Computed values

[PBEsol+DMFT] rhombohedral CoY2MgO6 (11-20) (space group R-3), 5.4 Å slab: maximum dynamically screened moment of a d shell in the paramagnetic state = 2.806 μB, max. d-shell μ_inst = 2.967 μB
[PBEsol+DMFT] antifluorite dimagnesium carbide, Rh_Mg, x_Rh = 2.5% (remark: doubtful: the cell's symmetry or starting geometry may have kept it from a lower structure): maximum dynamically screened moment of a d shell in the paramagnetic state = 0.517 μB, max. d-shell μ_inst = 1.144 μB